{"formula": "glassy InGaZnO4", "case": "In atom (bonded to 6 O; 3.95 Å from the defect) at an O vacancy holding one H (charge +1; as H on metal; the missing O was bonded to 1 In, 1 Ga and 2 Zn; nearest metals Ga at 1.9 Å, In at 2.3 Å, Zn at 2.6 Å, Zn at 3.1 Å and In at 3.6 Å)", "xc": "LAK on r2SCAN geometries", "remark": "such values missed their lab check, which had only other elements; a learned potential made the glass; includes a lasting rearrangement of the glass", "¹¹⁵In quadrupolar coupling constant C_Q [MHz]": 102}
{"formula": "amorphous In-Ga-Zn oxide (In:Ga:Zn = 2:1:1)", "case": "In atom (bonded to 5 O at 2.07 to 2.32 Å) (the lower in coupling of 2 such), defect-free, quenched sample 7", "xc": "HSE06 on r2SCAN geometries", "remark": "such values missed their lab check, which had only other elements; a learned potential made the glass; the sign means little, as η is near 1", "¹¹⁵In quadrupolar coupling constant C_Q [MHz]": -178}